DFT results

monoclinic HfO2 (space group No. 14), complex of a S substitutional on O and a F substitutional on O, charge 0, spin 1/2, on the O site with 3 Hf at a mean 2.08 Å and the O site with 3 Hf at a mean 2.08 Å, about C1 symmetry, nucleus: Hf with 6 O at 2.03 to 2.32 Å and 1 S at 2.40 Å, 4.45 Å from the atom with the most spin by HSE (remark: this charge is never the stable one) => net spin on the atom (in its Voronoi cell) 0.006 electrons, net d spin on the atom (in its PAW sphere) 0.005 electrons
HfSiO4 (space group I41/amd), Fe on Hf's site, charge +1, spin 7/2, about C1 symmetry, nucleus: Fe with 6 O at 1.98 to 2.18 Å, part of the defect and with the most spin by r2SCAN on HSE06 geometries => net spin on the atom (in its Voronoi cell) 4.236 electrons
diamond-cubic Ge (space group Fd-3m), Al on Ge's site next to N on Ge's site, at the measured lattice, charge -1, spin 1/2, about Cs symmetry, nucleus: Ge with 4 Ge at 2.45 Å, 6.2 Å from the atom with the most spin, mean of 2 alike by r2SCAN on HSE06 geometries (remark: this charge is never the stable one) => net spin on the atom (in its Voronoi cell) 0.021 electrons
Si, complex of substitutional Sn and substitutional Au, charge +1, spin 1, about C3v symmetry, nucleus: Si with 4 Si at 2.36 to 2.37 Å, 5.73 Å from the atom with the most spin, mean of 3 alike by PBEsol on HSE06 geometries (remark: the ground state is unsure) => net spin on the atom (in its Voronoi cell) 0.022 electrons